- ordered Cd₀.₅Zn₀.₅Al₀.₅Ga₁.₅O₄ in R3m: LAK (remark: doubtful: it includes the strain energy of another functional's geometry) enthalpy of mixing ΔH_mix from the F4̄3m end members CdZnGa₄O₈ and CdZnAl₄O₈ 4.025 meV/atom